Calculated properties

When a neutral Se_Cu center in a sheet of CuBiSeTe (32-atom supercell, referenced to the pure elements) is calculated with DFT (LDA) (remark: doubtful: it includes the strain energy of another functional's geometry), the formation energy E_f is 1.0 eV.